Simulation summary

TaSiC2 (R3m, #160) / PET-OMat-S (machine-learned potential) / shear modulus (Hill average): 87.89 GPa / Young's modulus (Hill average): 228.8 GPa / elastic constant C11: 354.1 GPa / elastic constant C12: 113.0 GPa / elastic constant C13: 101.1 GPa / elastic constant C33: 395.2 GPa
Ga3As2P (P3m1, #156), on the lattice of In3As2P / PET-MAD-S 1.6+D3(BJ) (machine-learned potential) / shear modulus (Hill average): 33.03 GPa / Young's modulus (Hill average): 68.77 GPa / elastic constant C11: 70.67 GPa / elastic constant C12: 3.53 GPa / elastic constant C13: 0.56 GPa / elastic constant C33: 74.10 GPa
Pb2CdSe3 (P-3m1) / r2SCAN meta-GGA / shear modulus (Hill average): 23.46 GPa / Young's modulus (Hill average): 62.10 GPa / elastic constant C11: 86.59 GPa / elastic constant C12: 44.65 GPa / elastic constant C13: 44.97 GPa
La4Zr3O12 (R-3) / MACE-MPA-0 (machine-learned potential) / shear modulus (Hill average): 66.95 GPa / Young's modulus (Hill average): 172.5 GPa / elastic constant C11: 277.8 GPa / elastic constant C12: 132.6 GPa / elastic constant C13: 86.69 GPa / elastic constant C33: 145.2 GPa
AgSrN (P4_2/mmc, #131) / PET-MAD-S 1.6 (machine-learned potential) / shear modulus (Hill average): 38.18 GPa / Young's modulus (Hill average): 97.71 GPa / elastic constant C11: 194.7 GPa / elastic constant C12: 52.85 GPa / elastic constant C13: 31.29 GPa / elastic constant C33: 93.37 GPa
In4TeSe2S (P3m1, #156) / SevenNet-l3i5+D3(BJ) (machine-learned potential) / shear modulus (Hill average): 10.62 GPa / Young's modulus (Hill average): 28.37 GPa / elastic constant C11: 54.73 GPa / elastic constant C12: 27.85 GPa / elastic constant C13: 16.30 GPa / elastic constant C33: 37.94 GPa
W2RhCo5 (Amm2, #38) / PET-OMat-S (machine-learned potential) / shear modulus (Hill average): 136.3 GPa / Young's modulus (Hill average): 347.3 GPa
CrCoB2 (Pmn2_1, #31) / SevenNet-l3i5 (machine-learned potential) / shear modulus (Hill average): 98.36 GPa / Young's modulus (Hill average): 260.8 GPa
ordered Si0.5Ge0.5 (P-6m2, #187) / GGA-PBE / shear modulus (Hill average): 55.04 GPa / Young's modulus (Hill average): 132.3 GPa / elastic constant C11: 157.3 GPa / elastic constant C12: 39.06 GPa / elastic constant C13: 23.84 GPa
FeCo3PtNi3 (P-4m2, #115) / EAM (force field) / shear modulus (Hill average): 60.41 GPa / Young's modulus (Hill average): 162.9 GPa / elastic constant C11: 226.8 GPa / elastic constant C12: 152.6 GPa / elastic constant C13: 163.0 GPa / elastic constant C33: 198.7 GPa
CdZnAl4O8 (F-43m, #216) / GGA-PBEsol / shear modulus (Hill average): 81.43 GPa / Young's modulus (Hill average): 214.3 GPa / elastic constant C11: 262.1 GPa / elastic constant C12: 160.3 GPa / elastic constant C44: 111.6 GPa
ordered In0.5Al1.5O3 (Cm, #8) / SevenNet-l3i5+D3(BJ) (machine-learned potential) / shear modulus (Hill average): 74.05 GPa / Young's modulus (Hill average): 193.2 GPa / Poisson's ratio (Hill average): 0.304 / longitudinal speed of sound in a polycrystal: 7.611 km/s / transverse speed of sound in a polycrystal: 4.037 km/s / elastic Debye temperature: 610.3 K